Calculated properties

tetragonal AlCuV (space group P4/nmm) by r²SCAN => electronic density of states near the Fermi level (within about 0.4 eV) 0.539 states/eV per atom
CrHfCN (space group P4/mmm), Ti substituting for Hf, 1 in 8 by r²SCAN (remark: doubtful) => energy of substitution 0.03 eV
PdTe8TiZr2, neutral Ti antisite on the Zr site (site 2 of 2) in a sheet, calculated in a cell of 36 atoms by r²SCAN+D3(BJ) => WF 4.86 eV
monoclinic BaO8V3 (space group P2_1/m) by HSE06 => calculated largest Eg near the Fermi energy 2.983 eV, calculated E_gap (HOMO-LUMO) 2.983 eV, largest local spin magnetic moment μ_spin 0.757 μ_B
trigonal Ge2Si5Sn5 (space group P3m1), neutral Ge antisite on the Sn site (site 4 of 5), calculated in a cell of 36 atoms by LDA => electronic density of states near the Fermi level (within about 0.4 eV) 0.115 states/eV per atom
Ca6Ir6Al2Ga (space group Immm) by vdW-DF-C09 (remark: doubtful: it includes the strain energy of another functional's geometry) => ΔH_mix relative to Ca2Ir2Ga (Immm) and Ca2Ir2Al (Immm) -0.378 meV atom⁻¹
trigonal ordered Na0.5Li0.5BeP (space group P-3m1), (11-20) slab, film thickness 5.5 Å by r²SCAN => surface energy 1.00 J/m^2
tetragonal Al2CoNi2Pt (space group P4mm) by PBEsol => elastic modulus C13 188.1 GPa, elastic modulus C33 219.5 GPa, elastic modulus C44 144.9 GPa, largest local spin magnetic moment μ_spin 1.224 μ_B, VRH Poisson's ratio 0.341, polycrystalline longitudinal elastic wave velocity vl 5.449 km/s